Calculated properties

r²SCAN + SOC gives n-type carriers in CsAg(NO3)2 [C2/m] a 300 K Seebeck coefficient when doped to 1e+18 carriers per cubic centimeter of -710 μV K⁻¹, a 300 K Seebeck coefficient when doped to 1e+19 carriers per cubic centimeter of -512 μV K⁻¹, a 300 K Seebeck coefficient when doped to 1e+20 carriers per cubic centimeter of -314 μV K⁻¹ and a 300 K Seebeck coefficient when doped to 1e+21 carriers per cubic centimeter of -122 μV K⁻¹.
HSE06 + SOC predicts that n-type carriers in LaYCu2O2Te2 [P4mm] has a (S²σ/τ)_max at T = 300 K of 5.9 ×10¹⁰ W/(m K² s), a (S²σ/τ)_max at T = 600 K of 14 ×10¹⁰ W/(m K² s) and a (S²σ/τ)_max at T = 900 K of 31 ×10¹⁰ W/(m K² s).
r²SCAN and r²SCAN+rVV10 predicts that the magnesium cadmium sulfide MgCd4S5 [R3m] has a maximum Pockels coefficient r_max of 3.13 pm/V, a (n³r)_max of 36.0 pm/V and a maximum n³r/ε with ε along the applied field of 4.34 pm/V.
r²SCAN+rVV10 gives the strontium calcium bismuth oxide Sr2Ca2Bi2O [I4/mmm] an rms displacement of O along c at 298 K of 0.136 Å and a r.m.s. amplitude of thermal vibration of O transverse to the c-axis at T = 298 K of 0.089 Å.